Relaxed structures from a DFT study of O2 adsorbed on amorphous Ta2O5 with 4.7 OH per nm²

They can include metastable forms and reference structures, such as a clean host or a free molecule. Learned potentials proposed many of the starting structures, and made any amorphous part.

A slab (H12O68Ta24, net moment 2 μB), relaxed in r2SCAN+rVV10 with the first 49 atoms held:
104
Lattice="11.1278 0 0 -0.443 11.4116 0 0 0 29" pbc="T T F"
H 3.724 9.519 5
H 2.882 7.387 5.176
O 2.842 9.295 5.318
O 2.924 6.495 5.567
H 0.595 9.244 5.573
H 1.855 0.684 6.546
O 0.745 9.534 6.479
H 6.773 5.905 6.679
O 9.882 7.999 6.74
O 7.698 6.181 6.752
O 4.599 10.291 6.785
O 2.536 0.328 7.125
O 4.84 5.154 7.054
Ta 2.679 9.712 7.248
Ta 3.183 6.081 7.387
O 7.596 0.341 7.471
O 9.711 10.951 7.577
H 5.228 4.593 7.747
O 1.61 5.16 7.701
O 10.525 2.332 7.774
O 10.202 5.142 7.752
Ta 9.133 6.652 7.841
O 3.209 7.957 7.753
Ta 5.841 0.005 8.033
O 1.934 2.64 7.963
Ta 10.502 9.309 8.037
O 4.866 1.625 8.154
Ta 9.224 1.087 8.33
Ta 0.371 3.85 8.551
O 7.918 2.576 8.663
O 1.227 9.525 8.707
Ta 3.028 1.444 8.814
O 8.508 8.423 8.819
O 3.427 10.754 8.916
O -0.254 7.551 9.128
O 3.652 5.793 9.381
O 8.093 5.995 9.474
O 5.946 4.169 9.618
O 5.814 10.594 9.649
Ta 7.89 4.029 9.814
O 9.86 3.814 9.904
O 9.649 0.663 10.041
O 5.704 8.032 9.97
O 10.435 9.963 10.014
O 1.763 1.004 10.234
O 3.557 2.826 10.165
O 1.224 3.877 10.188
Ta 7.494 7.897 10.373
O 2.809 8.551 10.393
Ta 0.811 8.429 10.545
Ta 4.327 4.613 10.552
Ta 4.378 9.512 10.611
Ta -0.208 11.406 11.216
O 1.214 6.76 11.402
O 7.703 9.412 11.46
O 3.763 11.204 11.51
O -0.041 2.032 11.56
O 8.009 3.507 11.586
Ta 1.953 2.717 11.716
O 10.198 8.102 11.716
O 0.992 9.983 11.726
O 5.368 5.525 11.885
Ta 10.042 3.594 11.976
O 2.922 4.594 11.951
O 9.951 5.433 11.998
O 7.69 6.826 12
O 4.826 8.999 12.341
O 3.57 2.279 12.68
O 9.699 11.112 12.692
O 1.622 0.871 12.767
O 0.792 3.927 12.839
Ta 1.748 5.842 13.013
Ta 3.467 0.369 13.077
Ta 9.65 7.023 13.085
O 3.078 7.15 13.203
Ta 8.194 10.155 13.155
O 6.695 11.297 13.244
Ta 6.478 5.963 13.328
O 9.404 3.171 13.752
O 0.151 6.671 13.91
O 8.635 8.484 13.962
O 2.901 10.061 14.002
Ta 3.996 8.525 14.144
O 8.326 5.683 14.159
O 6.274 4.297 14.259
O 5.66 7.255 14.281
O 4.814 0.781 14.469
O 2.329 5.289 14.82
Ta 8.015 3.783 14.858
Ta 6.52 0.345 15.06
O 5.413 9.693 15.141
O 7.353 2.043 15.223
O 0.071 9.803 15.19
O 7.999 10.757 15.169
H 1.841 4.634 15.325
H 6.09 9.097 15.484
O 0.376 10.93 15.493
H 2.956 6.883 15.752
O 3.315 7.792 15.757
H 8.399 10.302 15.914
O 8.534 4.227 16.618
O 6.367 0.169 16.968
H 8.425 3.673 17.395
H 5.502 10.854 17.429

A slab (H12O68Ta24, net moment 2 μB), relaxed in r2SCAN+rVV10 with the first 49 atoms held:
104
Lattice="11.1278 0 0 -0.443 11.4116 0 0 0 29" pbc="T T F"
H 3.724 9.519 5
H 2.882 7.387 5.176
O 2.842 9.295 5.318
O 2.924 6.495 5.567
H 0.595 9.244 5.573
H 1.855 0.684 6.546
O 0.745 9.534 6.479
H 6.773 5.905 6.679
O 9.882 7.999 6.74
O 7.698 6.181 6.752
O 4.599 10.291 6.785
O 2.536 0.328 7.125
O 4.84 5.154 7.054
Ta 2.679 9.712 7.248
Ta 3.183 6.081 7.387
O 7.596 0.341 7.471
O 9.711 10.951 7.577
H 5.228 4.593 7.747
O 1.61 5.16 7.701
O 10.525 2.332 7.774
O 10.202 5.142 7.752
Ta 9.133 6.652 7.841
O 3.209 7.957 7.753
Ta 5.841 0.005 8.033
O 1.934 2.64 7.963
Ta 10.502 9.309 8.037
O 4.866 1.625 8.154
Ta 9.224 1.087 8.33
Ta 0.371 3.85 8.551
O 7.918 2.576 8.663
O 1.227 9.525 8.707
Ta 3.028 1.444 8.814
O 8.508 8.423 8.819
O 3.427 10.754 8.916
O -0.254 7.551 9.128
O 3.652 5.793 9.381
O 8.093 5.995 9.474
O 5.946 4.169 9.618
O 5.814 10.594 9.649
Ta 7.89 4.029 9.814
O 9.86 3.814 9.904
O 9.649 0.663 10.041
O 5.704 8.032 9.97
O 10.435 9.963 10.014
O 1.763 1.004 10.234
O 3.557 2.826 10.165
O 1.224 3.877 10.188
Ta 7.494 7.897 10.373
O 2.809 8.551 10.393
Ta 0.811 8.427 10.544
Ta 4.327 4.612 10.551
Ta 4.378 9.512 10.612
Ta -0.207 11.404 11.217
O 1.216 6.758 11.402
O 7.701 9.41 11.467
O 3.765 11.203 11.514
O -0.041 2.03 11.562
O 8.009 3.507 11.584
Ta 1.954 2.716 11.717
O 10.201 8.1 11.713
O 0.993 9.982 11.724
O 2.92 4.596 11.95
O 5.372 5.517 11.886
Ta 10.042 3.593 11.973
O 9.953 5.432 11.997
O 7.694 6.826 12.001
O 4.824 8.996 12.341
O 3.57 2.281 12.682
O 9.698 11.111 12.691
O 1.626 0.87 12.77
O 0.791 3.924 12.841
Ta 1.748 5.84 13.015
Ta 3.473 0.37 13.082
Ta 9.652 7.022 13.083
O 3.067 7.157 13.211
Ta 8.192 10.161 13.16
Ta 6.485 5.956 13.326
O 6.7 11.307 13.254
O 9.393 3.173 13.746
O 0.149 6.665 13.916
O 8.654 8.493 13.967
O 2.899 10.064 14.012
Ta 3.998 8.53 14.145
O 8.329 5.692 14.168
O 6.29 4.29 14.263
O 5.663 7.247 14.274
O 4.821 0.786 14.47
O 2.347 5.274 14.812
Ta 8.021 3.77 14.874
Ta 6.524 0.348 15.078
O 5.424 9.689 15.123
O 7.998 10.763 15.175
O 7.362 2.04 15.274
H 1.917 4.562 15.292
H 6.099 9.098 15.477
H 2.994 6.874 15.766
O 3.344 7.786 15.765
H 8.413 10.348 15.935
O 8.605 4.245 16.603
H 8.865 5.123 16.892
O 8.585 7.401 16.855
O 7.474 7.866 16.888
O 6.339 0.129 16.972
H 5.476 10.809 17.427

A slab (H12O68Ta24, net moment 2 μB), relaxed in r2SCAN+rVV10 with the first 49 atoms held:
104
Lattice="11.1278 0 0 -0.443 11.4116 0 0 0 29" pbc="T T F"
H 3.724 9.519 5
H 2.882 7.387 5.176
O 2.842 9.295 5.318
O 2.924 6.495 5.567
H 0.595 9.244 5.573
H 1.855 0.684 6.546
O 0.745 9.534 6.479
H 6.773 5.905 6.679
O 9.882 7.999 6.74
O 7.698 6.181 6.752
O 4.599 10.291 6.785
O 2.536 0.328 7.125
O 4.84 5.154 7.054
Ta 2.679 9.712 7.248
Ta 3.183 6.081 7.387
O 7.596 0.341 7.471
O 9.711 10.951 7.577
H 5.228 4.593 7.747
O 1.61 5.16 7.701
O 10.525 2.332 7.774
O 10.202 5.142 7.752
Ta 9.133 6.652 7.841
O 3.209 7.957 7.753
Ta 5.841 0.005 8.033
O 1.934 2.64 7.963
Ta 10.502 9.309 8.037
O 4.866 1.625 8.154
Ta 9.224 1.087 8.33
Ta 0.371 3.85 8.551
O 7.918 2.576 8.663
O 1.227 9.525 8.707
Ta 3.028 1.444 8.814
O 8.508 8.423 8.819
O 3.427 10.754 8.916
O -0.254 7.551 9.128
O 3.652 5.793 9.381
O 8.093 5.995 9.474
O 5.946 4.169 9.618
O 5.814 10.594 9.649
Ta 7.89 4.029 9.814
O 9.86 3.814 9.904
O 9.649 0.663 10.041
O 5.704 8.032 9.97
O 10.435 9.963 10.014
O 1.763 1.004 10.234
O 3.557 2.826 10.165
O 1.224 3.877 10.188
Ta 7.494 7.897 10.373
O 2.809 8.551 10.393
Ta 0.811 8.426 10.545
Ta 4.327 4.612 10.552
Ta 4.377 9.513 10.61
Ta -0.208 11.403 11.217
O 1.217 6.758 11.402
O 7.699 9.408 11.47
O 3.765 11.203 11.512
O -0.041 2.03 11.561
O 8.009 3.508 11.584
Ta 1.953 2.715 11.716
O 10.201 8.1 11.714
O 0.993 9.982 11.724
O 2.919 4.596 11.949
O 5.373 5.512 11.891
Ta 10.043 3.594 11.971
O 9.955 5.432 11.998
O 7.695 6.825 12.002
O 4.824 8.997 12.34
O 3.57 2.281 12.681
O 9.698 11.108 12.692
O 1.625 0.87 12.77
O 0.791 3.924 12.841
Ta 1.746 5.839 13.016
Ta 3.471 0.37 13.081
Ta 9.652 7.023 13.084
O 3.065 7.157 13.213
Ta 8.192 10.16 13.163
Ta 6.487 5.956 13.329
O 6.705 11.314 13.251
O 9.394 3.169 13.742
O 0.15 6.665 13.917
O 8.655 8.491 13.973
O 2.894 10.063 14.009
Ta 3.997 8.531 14.14
O 8.334 5.691 14.169
O 6.295 4.296 14.275
O 5.667 7.252 14.272
O 4.82 0.788 14.466
O 2.35 5.271 14.811
Ta 8.029 3.77 14.876
Ta 6.523 0.351 15.074
O 5.414 9.7 15.113
O 7.993 10.757 15.177
O 7.363 2.042 15.272
H 1.925 4.554 15.287
H 6.081 9.115 15.493
H 3.009 6.875 15.77
O 3.358 7.786 15.769
H 8.391 10.311 15.928
O 8.642 4.222 16.6
H 8.881 5.096 16.916
O 6.336 0.132 16.968
O 7.251 6.936 17.014
O 7.267 8.14 17.002
H 5.466 10.814 17.42

A slab (H12O68Ta24, net moment 2 μB), relaxed in r2SCAN+rVV10 with the first 49 atoms held:
104
Lattice="11.1278 0 0 -0.443 11.4116 0 0 0 29" pbc="T T F"
H 3.724 9.519 5
H 2.882 7.387 5.176
O 2.842 9.295 5.318
O 2.924 6.495 5.567
H 0.595 9.244 5.573
H 1.855 0.684 6.546
O 0.745 9.534 6.479
H 6.773 5.905 6.679
O 9.882 7.999 6.74
O 7.698 6.181 6.752
O 4.599 10.291 6.785
O 2.536 0.328 7.125
O 4.84 5.154 7.054
Ta 2.679 9.712 7.248
Ta 3.183 6.081 7.387
O 7.596 0.341 7.471
O 9.711 10.951 7.577
H 5.228 4.593 7.747
O 1.61 5.16 7.701
O 10.525 2.332 7.774
O 10.202 5.142 7.752
Ta 9.133 6.652 7.841
O 3.209 7.957 7.753
Ta 5.841 0.005 8.033
O 1.934 2.64 7.963
Ta 10.502 9.309 8.037
O 4.866 1.625 8.154
Ta 9.224 1.087 8.33
Ta 0.371 3.85 8.551
O 7.918 2.576 8.663
O 1.227 9.525 8.707
Ta 3.028 1.444 8.814
O 8.508 8.423 8.819
O 3.427 10.754 8.916
O -0.254 7.551 9.128
O 3.652 5.793 9.381
O 8.093 5.995 9.474
O 5.946 4.169 9.618
O 5.814 10.594 9.649
Ta 7.89 4.029 9.814
O 9.86 3.814 9.904
O 9.649 0.663 10.041
O 5.704 8.032 9.97
O 10.435 9.963 10.014
O 1.763 1.004 10.234
O 3.557 2.826 10.165
O 1.224 3.877 10.188
Ta 7.494 7.897 10.373
O 2.809 8.551 10.393
Ta 0.811 8.428 10.544
Ta 4.328 4.613 10.551
Ta 4.378 9.512 10.612
Ta -0.209 11.406 11.216
O 1.216 6.759 11.4
O 7.701 9.413 11.462
O 3.758 11.202 11.509
O -0.042 2.032 11.558
O 8.008 3.506 11.585
Ta 1.952 2.716 11.716
O 10.197 8.1 11.712
O 0.992 9.983 11.724
O 5.368 5.527 11.885
Ta 10.041 3.595 11.976
O 2.924 4.59 11.953
O 9.948 5.433 11.998
O 7.691 6.829 12.002
O 4.823 9.001 12.343
O 3.567 2.273 12.68
O 9.697 11.112 12.692
O 1.616 0.87 12.769
O 0.791 3.927 12.837
Ta 1.751 5.841 13.01
Ta 3.459 0.362 13.077
Ta 9.65 7.025 13.084
O 3.084 7.144 13.201
Ta 8.192 10.159 13.155
O 6.692 11.301 13.243
Ta 6.477 5.965 13.328
O 9.402 3.171 13.752
O 0.154 6.673 13.9
O 8.647 8.493 13.964
O 2.889 10.057 14.007
Ta 3.992 8.525 14.146
O 8.326 5.684 14.16
O 6.273 4.299 14.259
O 5.662 7.259 14.281
O 4.807 0.776 14.467
O 2.315 5.294 14.826
Ta 8.013 3.783 14.857
Ta 6.514 0.346 15.059
O 5.407 9.694 15.142
O 7.348 2.045 15.222
O 7.989 10.755 15.171
H 1.8 4.668 15.341
H 6.086 9.098 15.481
H 2.954 6.872 15.746
O 3.314 7.781 15.754
H 8.387 10.297 15.915
O 8.537 4.225 16.617
O 10.023 7.143 16.624
O 6.36 0.173 16.967
O -0.193 6.429 16.958
H 8.436 3.666 17.391
H 5.497 10.858 17.431

A slab (H12O68Ta24, net moment 2 μB), relaxed in r2SCAN+rVV10 with the first 49 atoms held:
104
Lattice="11.1278 0 0 -0.443 11.4116 0 0 0 29" pbc="T T F"
H 3.724 9.519 5
H 2.882 7.387 5.176
O 2.842 9.295 5.318
O 2.924 6.495 5.567
H 0.595 9.244 5.573
H 1.855 0.684 6.546
O 0.745 9.534 6.479
H 6.773 5.905 6.679
O 9.882 7.999 6.74
O 7.698 6.181 6.752
O 4.599 10.291 6.785
O 2.536 0.328 7.125
O 4.84 5.154 7.054
Ta 2.679 9.712 7.248
Ta 3.183 6.081 7.387
O 7.596 0.341 7.471
O 9.711 10.951 7.577
H 5.228 4.593 7.747
O 1.61 5.16 7.701
O 10.525 2.332 7.774
O 10.202 5.142 7.752
Ta 9.133 6.652 7.841
O 3.209 7.957 7.753
Ta 5.841 0.005 8.033
O 1.934 2.64 7.963
Ta 10.502 9.309 8.037
O 4.866 1.625 8.154
Ta 9.224 1.087 8.33
Ta 0.371 3.85 8.551
O 7.918 2.576 8.663
O 1.227 9.525 8.707
Ta 3.028 1.444 8.814
O 8.508 8.423 8.819
O 3.427 10.754 8.916
O -0.254 7.551 9.128
O 3.652 5.793 9.381
O 8.093 5.995 9.474
O 5.946 4.169 9.618
O 5.814 10.594 9.649
Ta 7.89 4.029 9.814
O 9.86 3.814 9.904
O 9.649 0.663 10.041
O 5.704 8.032 9.97
O 10.435 9.963 10.014
O 1.763 1.004 10.234
O 3.557 2.826 10.165
O 1.224 3.877 10.188
Ta 7.494 7.897 10.373
O 2.809 8.551 10.393
Ta 0.811 8.428 10.544
Ta 4.327 4.614 10.552
Ta 4.378 9.512 10.611
Ta -0.21 11.406 11.216
O 1.218 6.76 11.403
O 7.702 9.409 11.465
O 3.758 11.201 11.509
O -0.042 2.032 11.557
O 8.009 3.51 11.586
Ta 1.953 2.715 11.715
O 10.203 8.1 11.715
O 0.994 9.985 11.723
O 5.369 5.528 11.884
Ta 10.043 3.595 11.975
O 2.923 4.592 11.952
O 9.954 5.433 11.997
O 7.695 6.828 12.002
O 4.826 9.001 12.342
O 3.566 2.272 12.679
O 9.696 11.111 12.691
O 1.614 0.87 12.77
O 0.792 3.925 12.84
Ta 1.75 5.84 13.014
Ta 3.457 0.36 13.077
Ta 9.654 7.024 13.085
O 3.08 7.147 13.207
Ta 8.192 10.158 13.159
O 6.691 11.3 13.239
Ta 6.479 5.965 13.326
O 9.403 3.167 13.749
O 0.154 6.668 13.911
O 8.655 8.492 13.968
O 2.887 10.054 14.003
Ta 3.997 8.527 14.143
O 8.329 5.683 14.159
O 6.274 4.303 14.263
O 5.67 7.262 14.278
O 4.803 0.778 14.465
O 2.333 5.284 14.82
Ta 8.015 3.78 14.854
Ta 6.512 0.345 15.054
O 5.397 9.706 15.141
O 7.346 2.045 15.216
O 7.99 10.76 15.168
H 1.846 4.626 15.322
H 6.05 9.121 15.548
H 2.982 6.872 15.755
O 3.34 7.781 15.761
H 8.358 10.281 15.914
O 8.543 4.21 16.616
O 7.803 7.136 16.841
O 6.372 0.174 16.965
O 7.402 8.263 16.988
H 8.449 3.635 17.38
H 5.513 10.861 17.435
